Simulation summary

* NaMg2InSe3S [Cm]: DFT-PBEsol bulk modulus 40 GPa